We ran AM05 on Cd substituting for Zn in Sc2RuZn4 in P4/nmm (1 in 16) (remark: doubtful: it includes the strain energy of another functional's geometry) and found that its ΔE_sub is 0.49 eV.
We ran DFT (r2SCAN) on the (001) surface of Au3Ag2In2 in P-1 (13.2 Å film) and found that its workfunction is 4.00 eV.
We ran SG4 on a neutral Mo vacancy (8-fold site) in Ti2Mo4Si5 in C2/c (44-atom cell) and found that its density of electronic states g(E) within roughly 0.4 eV on either side of the Fermi level is 0.609 states/eV per atom.
We ran DFT (LDA) on the (010) face of monoclinic TiZrTe3 in P21/m, #11 (film 7.6 angstroms in thickness) (remark: doubtful: it includes the strain energy of another functional's geometry) and found that its γ_surf is 0.86 J/m^2.
We ran PET-OMat-S (machine-learned potential) on the (11-20) surface of CaTiSb2 in R3m (4.0 Å film) and found that its γ_surf is 0.52 J/m^2.
We ran mBEEF on neutral Ru on the Pt site in tetragonal PtRuCaSi2 in I-4m2, #119 (periodic cell with 25 atoms) and found that its density of electronic states g(E) within roughly 0.4 eV on either side of the Fermi level is 0.363 states/eV per atom.
When orthorhombic FeVP in Pnma, #62 is calculated with rSCAN (remark: doubtful: it includes the strain energy of another functional's geometry), the heat of formation is -0.74 eV atom⁻¹.
When the (11-20) face of rhombohedral BeK2Rb2As2 in R-3m, #166 (film 14.2 angstroms in thickness) is calculated with DFT-PBEsol, the γ_surf is 0.31 J/m^2.
We ran DFT (r2SCAN) on the (100) face of orthorhombic AuV5 in Cmmm, #65 (film 6.5 angstroms in thickness) and found that its γ_surf is 2.59 J/m^2.
When the (100) face of monoclinic NbZr5C5 in C2/m, #12 (film 14.7 angstroms in thickness) is calculated with hybrid DFT (HSE06) (remark: doubtful: it includes the strain energy of another functional's geometry), the γ_surf is 3.77 J/m^2.
We ran rev-vdW-DF2 on a two-dimensional (2D) nanosheet of trigonal P in P-3m1, #164 (2 layers thick) and found that its cleavage energy is 0.33 J/m^2.
When Ir substituting for In (site 2 of 2) in rhombohedral In3Te4 in R-3m, #166 (site fraction 1/12) is calculated with r²SCAN+rVV10, the lattice constant a is 4.253 Å, the c lattice constant is 40.56 Å, the mean dopant-site bond length (CN = 6) is 2.699 Å and the per-atom volume change ΔV/V0 is -2.447 %.
When the (100) face of orthorhombic HfO2 in Pmn21, #31 (film 8.5 angstroms in thickness) is calculated with DFT (r2SCAN), the γ_surf is 2.02 J/m^2.
We ran DFT (r2SCAN) on C substituting for N (site 2 of 8) in ScInN2 in R3m (1 in 24) and found that its lattice constant a is 3.252 Å, its c lattice constant is 63.17 Å, its mean dopant-site bond length (CN = 6) is 2.297 Å and its per-atom volume change ΔV/V0 is 0.516 %.
When monoclinic Sn4Rh3 in C2/m, #12 is calculated with SevenNet-l3i5 (machine-learned potential), the bulk modulus K is 98 GPa.
When tetragonal Al3Ni2Rh in P4/mmm, #123 is calculated with DFT-PBEsol, the elastic stiffness coefficient c33 is 237.5 GPa, the elastic stiffness coefficient c44 is 123.2 GPa, the Poisson's ratio νH in the Hill approximation is 0.297, the polycrystalline longitudinal sound velocity is 6.649 km/s, the shear sound speed (polycrystalline) is 3.576 km/s and the elastic Debye temperature θD is 515.9 K.
We ran DFT (r2SCAN) on hexagonal SnNiMn in P63/mmc, #194 and found that its density of electronic states g(E) within roughly 0.2 eV on either side of the Fermi level is 0.561 states/eV per atom, its spin polarization P close to the Fermi level is -52.11 % and its highest spin moment of any atom is 3.924 Bohr magnetons.
When monoclinic Cu2Pt2Zr7Hf in Cm, #8 is calculated with DFT (r2SCAN), the volumetric mass density is 9.405 g/cm3, the mean NN distance is 2.842 Å, the lattice constant a is 9.231 Å, the lattice parameter b is 9.242 Å, the c lattice constant is 5.983 Å and the conventional-cell β is 112.6 °.
When the (100) face of tetragonal MgK2GeS4 in I-42m, #121 (film 7.6 angstroms in thickness) is calculated with hybrid DFT (HSE06), the computed minimum direct energy gap is 4.156 eV.
When Be substituting for Al in C11b Cr2Al in I4/mmm (1 in 9) is calculated with DFT-PBEsol, the ΔE_sub is 0.88 eV.
We ran DFT (r2SCAN) on the (100) surface of matlockite-type BaFCl in P4/nmm (4.4 Å film) and found that its VBM depth below vacuum is 7.50 eV.
We ran rev-vdW-DF2 on a two-dimensional (2D) nanosheet of monoclinic TiZrSe4 in C2/m, #12 (2 layers thick) and found that its density of electronic states g(E) within roughly 0.2 eV on either side of the Fermi level is 0.182 states/eV per atom.
When ScMnFe2C in P4/mmm is calculated with DFT (LDA), the density of electronic states g(E) within roughly 0.4 eV on either side of the Fermi level is 1.133 states/eV per atom and the highest spin moment of any atom is 1.377 Bohr magnetons.
When the (11-20) face of trigonal Al2VTi3N2 in P3m1, #156 (film 4.4 angstroms in thickness) is calculated with r²SCAN+D3(BJ), the γ_surf is 2.68 J/m^2.